Compound & Space group & Method & Remark & Result \\
\hline
Y$_4$InGaO & Cmcm, orthorhombic & DFT-r2SCAN & - & reflectivity (450 nm) 43 %; reflectivity (550 nm) 46 %; reflectivity (633 nm) 51 %; reflectivity (650 nm) 51 % \\
InSbF$_4$ & P2$_1$/c, monoclinic & r2SCAN+rVV10 & - & avg. Bader vol. (In) 28.6 Å3; avg. Bader vol. (Sb) 18.1 Å3; avg. Bader vol. (F) 14.6 Å3 \\
Ta$_2$NiTeSe$_4$ & Cmcm, orthorhombic & r2SCAN+rVV10 & - & volume-normalised absorption cross-section of a small spherical particle in water over 400–700 nm 15 μm²/μm³; volume-normalised absorption cross-section of a small spherical particle in water over 700–1350 nm 5.2 μm²/μm³ \\
NbNiRh & Amm2, orthorhombic & DFT-r2SCAN & metallic, and in good metals electrons carry most of the heat & bulk/shear modulus ratio 3.61; P-wave velocity V$_P$ 5.60 km/s; transverse elastic wave velocity v$_t$ 2.52 km/s; v$_m$ 2.84 km/s; T$_D$ 350 K; amorphous limit of the lattice thermal conductivity 1.0 W/m-K \\
La$_2$NiGe$_3$ & Pmm2, orthorhombic & DFT-r2SCAN & - & volume-normalised absorption cross-section of a small spherical particle in water over 400–700 nm 15 μm²/μm³; volume-normalised absorption cross-section of a small spherical particle in water over 700–1350 nm 5.0 μm²/μm³ \\
Mg$_2$Ir$_{12}$P$_7$ & P$\bar{6}$, hexagonal & DFT-r2SCAN & - & lightness (L*) 74; a* value 2; color parameter b* -1; chroma in the CIE L*a*b* colour space 3 \\
PbCd3(CO3)4 & R32 & DFT-r2SCAN & - & C 2p PDOS per atom integrated over occupied states 1.4; centre of gravity of the occupied C 2p states with respect to the top of the valence band -6.45 eV; O 2p PDOS per atom integrated over occupied states 4.9; centre of gravity of the occupied O 2p states with respect to the top of the valence band -3.70 eV \\
TiWCr$_4$ & F$\bar{4}$3m, cubic & DFT-r2SCAN & - & bulk modulus B 256 GPa \\
lithium dysprosium tetraphosphate (LiDyP$_4$O$_{12}$) & C2/c, monoclinic & DFT-r2SCAN & - & effective mass of electrons at an angle of 12° to the normal of the (100) plane 0.51 m_0; m$_e$* along b 0.53 m_0; electron effective mass along a direction 12° from [001] 0.57 m_0 \\
CsKThF$_6$ & P$\bar{3}$1c, trigonal & DFT-r2SCAN & - & average Cs Bader charge 0.94 e; average K Bader charge 0.91 e; average Th Bader charge 2.96 e; average F Bader charge -0.80 e \\
AgCd$_2$CoF$_8$ & Cmmm, orthorhombic & r2SCAN+U & - & avg. Bader vol. (Ag) 17.2 Å3; avg. Bader vol. (Cd) 14.5 Å3; avg. Bader vol. (Co) 8.3 Å3; avg. Bader vol. (F) 14.4 Å3 \\
Y$_2$ZnIn & P4/mmm, tetragonal & DFT-r2SCAN & - & enthalpy of formation -0.5 eV/atom \\